* Sc6O5 (space group C2/m), point defect v_O⁰ (site 2 of 3), 33-atom host supercell: HISS density of electronic states g(E) within roughly 0.4 eV on either side of the Fermi level 0.398 states/eV per atom
* Pd12ScLa3 (space group P4/mmm), point defect La_i⁰, 32-atom cell, chemical potentials of the pure elements: DFT-r2SCAN formation enthalpy 5.35 eV
* CdHgZnTe3 (space group P3m1), Ga substituting for Cd (site 2 of 2), 1 in 8: DFT-PBEsol (remark: doubtful) total spin magnetic moment of the cell 0.476 μB, maximum local spin moment 0.085 μB
* SnGe2Si2 (space group P-1), Pb substituting for Sn, 1 in 6: DFT-r2SCAN a-axis length 4.073 angstrom, length of lattice vector b 5.759 angstrom, lattice parameter c 10.75 angstrom, average distance from the dopant site to its 4 nearest neighbors 2.680 angstrom, volume change per atom 0.498 %
* In2Cu3PdZr2 (space group P-4m2): DFT-r2SCAN a-axis length 4.557 angstrom, lattice parameter c 6.435 angstrom
* SnTiZr2Te8 (space group P2/m), two-dimensional structure, layer count 1: HSE06+D3(BJ) density of electronic states g(E) within roughly 0.2 eV on either side of the Fermi level 0.198 states/eV per atom
* Ti2WNi (space group P4/mmm): TM density of electronic states g(E) within roughly 0.2 eV on either side of the Fermi level 0.921 states/eV per atom, avg. Fermi velocity vF 3.250 10⁵ m/s
* CoCrV4 (space group P4/mmm): DFT-HSE06 density of electronic states g(E) within roughly 0.4 eV on either side of the Fermi level 0.635 states/eV per atom